Computed values

formula & space group & method & result \\
\hline
Cs2 Hg1 Si1 Te4 & I-42m & HSE & computed smallest direct gap 1.97 eV \\
vanadium(III) fluoride & Pnma & r²SCAN+U & computed smallest direct gap 1.21 eV \\
C2 Mg1 O6 Pb1 & R-3 & HSE & computed smallest direct gap 5.98 eV \\
C2 N4 Sr1 Zn1 & I-42d & r²SCAN & computed smallest direct gap 4.33 eV \\
Ni1 O6 Sr2 Ta1 & I4/m & HSE & computed smallest direct gap 1.48 eV \\
Al2Si2O7 & C2/m & HSE & computed smallest direct gap 7.30 eV \\
cubic double perovskite Cs2BiInCl6 & - & HSE & computed smallest direct gap 1.60 eV \\
Cu2 F10 Mn1 Ni2 & P21/c & r²SCAN+U & computed smallest direct gap 0.88 eV \\
Ba1 Br3 Tl1 & Pnma & HSE & computed smallest direct gap 4.73 eV \\
As1 K1 Mn4 S3 & I4mm & HSE & computed smallest direct gap 0.94 eV \\
FeSbO3 & Pcca & r²SCAN & computed smallest direct gap 1.92 eV \\
F6 K1 Mg1 Sc1 & P4mm & r²SCAN & computed smallest direct gap 5.46 eV \\
I6 Pt1 Sn1 & R3 & GGA-PBE & computed smallest direct gap 0.81 eV \\
Y3ScO4Br4 & Amm2 & HSE & computed smallest direct gap 5.39 eV \\
Cs2TlNiO4 & Cmc21 & r²SCAN+U & computed smallest direct gap 1.75 eV \\
Cu1 F1 Sr1 Te1 & P4/nmm & HSE & computed smallest direct gap 2.60 eV; mass per unit volume 5.89 g/cm^3; decomposition energy (negative if stable) -15 meV atom⁻¹ \\
Al1 Cu1 Li4 Se4 & P21/m & HSE & computed smallest direct gap 3.13 eV \\
elpasolite Rb2KInF6 & - & PBE0 & computed smallest direct gap 8.46 eV; mass per unit volume 3.74 g/cm^3; decomposition energy (negative if stable) 17 meV atom⁻¹ \\
trirutile-type nickel tantalate & - & r²SCAN & computed smallest direct gap 2.78 eV \\
Br2 Cl1 I5 & P1 & HSE & computed smallest direct gap 2.04 eV \\
Hf2TiN4 & Imma & HSE & computed smallest direct gap 1.73 eV \\
SrCm2HfO6 & P21 & HSE & computed smallest direct gap 5.02 eV \\
alpha-lithium aluminate & R-3m & HSE & computed smallest direct gap 8.53 eV \\
La3 Sb1 Se3 & P213 & HSEsol & computed smallest direct gap 1.20 eV; computed Eg (with SOC) 1.18 eV; mass per unit volume 6.74 g/cm^3; decomposition energy (negative if stable) 7 meV atom⁻¹ \\
Na3 O4 Ru1 & C2/m & HSE & computed smallest direct gap 2.71 eV \\
C2 Cd1 O6 Rb2 & R-3m & r²SCAN & computed smallest direct gap 3.39 eV \\
I1 K3 P2 Pd1 & Cmmm & HSE & computed smallest direct gap 1.71 eV \\
Ag2 Cs2 Te4 Zr1 & C222 & GGA-PBE & computed smallest direct gap 1.67 eV \\
Au1 Te1 Tl1 & P4/nmm & r²SCAN & computed smallest direct gap 0.63 eV \\
C2 K1 O6 Sc1 & R-3 & r²SCAN & computed smallest direct gap 4.36 eV \\
Ca1 Na2 O4 Ti1 & P21/m & r²SCAN+U & computed smallest direct gap 3.50 eV \\
Cs2 Pb3 S4 & R3 & HSE & computed smallest direct gap 2.84 eV \\